## ordered Sn0.25Si0.25Ge0.5 in P3m1, trigonal, +2% biaxial strain in the (0001) plane
DFT (LDA) results
minimum optical phonon frequency ω_min at the Γ point (imaginary modes negative): 47.10 cm⁻¹

## alpha-quartz silica
WC results
minimum optical phonon frequency ω_min at the Γ point (imaginary modes negative): 125.0 cm⁻¹

## PbSrHf2O6 in P4/mmm, at 3 GPa
DFT-PBE results
minimum optical phonon frequency ω_min at the Γ point (imaginary modes negative): -81.33 cm⁻¹

## barium tin zirconium oxide BaSnZr2O6 in Cmcm, orthorhombic
MACE-MPA-0 (machine-learned potential) results
minimum optical phonon frequency ω_min at the Γ point (imaginary modes negative): -67.83 cm⁻¹

## CuIrAl intermetallic in Pmmm, orthorhombic
DFT-PBEsol results
minimum optical phonon frequency ω_min at the Γ point (imaginary modes negative): 88.50 cm⁻¹

## t-zirconia
DFT-PBE results
minimum optical phonon frequency ω_min at the Γ point (imaginary modes negative): 72.83 cm⁻¹
average high-frequency dielectric constant: 5.470
long-wavelength index of refraction (isotropic average): 2.339
Δn (n_e − n_o): -0.160
observed: electronic permittivity 4.9 (tetragonal, orientation average); ZrO2 (baddeleyite, P21/c): size of the birefringence 0.07 (single crystal, at 589 nm); ZrO2 (tetragonal, P42/nmc): refractive index 2.05 (film, visible region, approximate)

## titanium disulfide in P-3m1, trigonal, +1.5% biaxial strain in the (0001) plane
GFN1-xTB (tight binding) results
remark: doubtful: it relaxed to a cell whose proportions differ from the given one's by over 8%
minimum optical phonon frequency ω_min at the Γ point (imaginary modes negative): 219.3 cm⁻¹

## Ni3Au5 in P4mm
EAM (force field) results
minimum optical phonon frequency ω_min at the Γ point (imaginary modes negative): 40.87 cm⁻¹

## chromium molybdenum oxide CrMoO6 in P4mm, tetragonal
PET-OMAD-S (machine-learned potential) results
minimum optical phonon frequency ω_min at the Γ point (imaginary modes negative): -171.6 cm⁻¹

## SnHfO3 in Pm-3m
DFT-PBEsol results
minimum optical phonon frequency ω_min at the Γ point (imaginary modes negative): -172.6 cm⁻¹

## Co2NiAl intermetallic in Fm-3m, cubic, at 6 GPa
SevenNet-l3i5 (machine-learned potential) results
minimum optical phonon frequency ω_min at the Γ point (imaginary modes negative): 243.4 cm⁻¹

## cupric oxide in P42/mmc, tetragonal, +3% shear strain between [110] and [001]
DFT-PBEsol results
minimum optical phonon frequency ω_min at the Γ point (imaginary modes negative): 171.4 cm⁻¹

## lithium bismuth hafnium oxide LiBiHf2O6 in P4/mmm, tetragonal
MACE-MPA-0 (machine-learned potential) results
minimum optical phonon frequency ω_min at the Γ point (imaginary modes negative): -251.0 cm⁻¹

## HfO2 in P42/nmc
LAK results
minimum optical phonon frequency ω_min at the Γ point (imaginary modes negative): 15.56 cm⁻¹

## In2B3N3P2 in Cm, monoclinic
PET-OMat-S (machine-learned potential) results
minimum optical phonon frequency ω_min at the Γ point (imaginary modes negative): -381.1 cm⁻¹

## In3AlGa2P6 in P31m
DFT-PBEsol results
minimum optical phonon frequency ω_min at the Γ point (imaginary modes negative): 62.72 cm⁻¹

## LuTbCr4 intermetallic in F-43m, cubic
SevenNet-0 (machine-learned potential) results
minimum optical phonon frequency ω_min at the Γ point (imaginary modes negative): 106.2 cm⁻¹

## trinickel phosphide in Pm-3m, cubic
PET-OMat-S (machine-learned potential) results
minimum optical phonon frequency ω_min at the Γ point (imaginary modes negative): 137.7 cm⁻¹

## Zr3Mo3C2N4 in P-3m1
DFT-PBEsol results
minimum optical phonon frequency ω_min at the Γ point (imaginary modes negative): -93.58 cm⁻¹

## ordered Cd0.5Zn0.5Te in P3m1, trigonal, +0.5% biaxial strain in the (0001) plane
DFT-PBE results
minimum optical phonon frequency ω_min at the Γ point (imaginary modes negative): 34.03 cm⁻¹

## iridium ruthenium nickel silicide IrRuNi2Si4 in Pm, monoclinic
SevenNet-0 (machine-learned potential) results
minimum optical phonon frequency ω_min at the Γ point (imaginary modes negative): 99.81 cm⁻¹

## ordered Ag3P0.5As0.5 in P-6m2, hexagonal
PET-OMAD-S (machine-learned potential) results
minimum optical phonon frequency ω_min at the Γ point (imaginary modes negative): -39.56 cm⁻¹

## zirconium nitride in P63/mmc, hexagonal
rev-vdW-DF2 results
minimum optical phonon frequency ω_min at the Γ point (imaginary modes negative): 176.0 cm⁻¹

## ordered Sn0.25Si0.75 in R3m, rhombohedral, +3% uniaxial strain along [0001]
GFN1-xTB (tight binding) results
minimum optical phonon frequency ω_min at the Γ point (imaginary modes negative): 64.27 cm⁻¹